First-principles data

Compound, Symmetry, System, Theory, Remark, Result
Cu₂In₂TeS₃, C2, oxygen interstitial defect (Oᵢ), "r²SCAN, against HSE06's band edges", -, "acceptor level position above Ev 0.36 eV; deepest defect transition level, from the nearer of the VBM and CBM 0.36 eV"
GdTaO4, P2/c, (110) surface, r²SCAN+rVV10, -, semilocal ionisation potential IP = E_vac − EV 7.86 eV; semilocal EA 3.36 eV
PbZrO₄, I4₁/a, -, r²SCAN+rVV10, -, bulk elastic modulus 178 GPa
CuHg₂BS₄ (103) surface, I-4, -, DFT-r2SCAN, -, γ_surf 0.36 J m⁻²
calcite-type ScBO₃ (10-17) surface, -, -, DFT-r2SCAN, -, γ_surf 1.21 J m⁻²
MoIr₂ (311) surface, Cmcm, -, DFT-r2SCAN, -, γ_surf 3.05 J m⁻²
BiGeTe3, R-3, -, r²SCAN+rVV10, no self-trapped carrier was found, STH binding energy 0.00 eV
SrNiAl₄ (001) surface, Pmma, NSP calculation, DFT-r2SCAN, -, γ_surf 0.85 J m⁻²
NpPd₂Si₂, I4/mmm, -, DFT-r2SCAN, -, formation enthalpy -0.84 eV atom⁻¹
Ba2Hf7O16, R-3, (12-35) surface, DFT-r2SCAN, perhaps lowered by a distortion, γ_surf 1.13 J m⁻²
CaPdPb, Pnma, NSP calculation, r²SCAN+rVV10, -, formation enthalpy -0.69 eV atom⁻¹
CdZn3Se4, P-43m, interstitial F, DFT-r2SCAN, -, volume change on inserting one F atom 3.4 Å³; change in the cell's net magnetic moment due to a single fluorine interstitial 0.00 μ_B
K₂SnSe₃ (110) surface, P-1, -, r²SCAN+rVV10, -, γ_surf 0.22 J m⁻²
Zr₇N₈, P-1, dilute Ru impurity, DFT-r2SCAN, -, Ru solution energy E_sol 1.61 eV; solution energy of Ru at the solubility limit 1.67 eV; volume change per Ru solute atom -4.5 Å³
Pd₂Si (0001) surface, P-62m, slab: large, the study of adsorption in BEEF-vdW (on RPBE's structures), -, standard deviation of the hydrogen adsorption energy over the BEEF-vdW ensemble 0.12 eV; standard deviation of the oxygen adsorption energy over the BEEF-vdW ensemble 0.20 eV; BEEF-vdW ensemble uncertainty in the adsorption energy difference between H and O 0.23 eV
TlLuTe₂, R-3m, -, an optimally tuned hybrid (PBE-based), -, optimally tuned short-range exact-exchange fraction 31.1 %; spread of the Wannier function used for tuning 4.61 Å²
BaLaCuS₃, Pnma, -, "the study of doping limits (r²SCAN+rVV10, against HSE06's band edges)", -, EC − EF at the n-type doping limit 0.42 eV; p-type dopability limit above the valence band edge 0.07 eV
Rb3BiSe3, P213, -, r²SCANh, -, formation enthalpy -1.14 eV atom⁻¹
MnRuAs₂, P2₁/m, -, DFT-r2SCAN, -, density ρ 7.88 g/cm^3; energy relative to competing phases 57 meV/atom; atomisation energy per atom 4.18 eV atom⁻¹; D(EF) 0.32 per eV per atom
Sb4S3, R-3m, -, r²SCAN+rVV10, -, V/N 26.4 Å^3/atom
LiTaO2, P63/mmc, -, DFT-r2SCAN, no self-trapped carrier was found, self-trapping energy EST for electrons 0.00 eV
Bi16Sc15NbO48, P1, -, DFT-r2SCAN, -, bulk elastic modulus 85 GPa
HgSnS₃ (001) surface, P2₁/m, -, r²SCAN+rVV10, -, γ_surf 0.20 J m⁻²
YVO₄ (100) surface, I4₁/amd, -, DFT-r2SCAN, -, E_ads(H₂O) on a metal or metalloid ion -0.87 eV; E_ads(NH₃) on a metal or metalloid ion -0.98 eV; cation-site adsorption energy of H₂O relative to that of NH₃ 0.11 eV